DFT results

Formula; Symmetry; Functional; Remark; Energy of mixing from Sr2AlNbO6 and Ba2AlNbO6 in the Fm-3m structure [meV/atom]
AlBaNbO6Sr; No. 216; HSE06; doubtful: it includes the strain energy of another functional's geometry; 7.44